MnCo3 (P63/mmc) by PBEsol (remark: doubtful: it relaxed to a cell whose proportions differ from the given one's by over 8%) → mean atomic volume 10.2 A^3/atom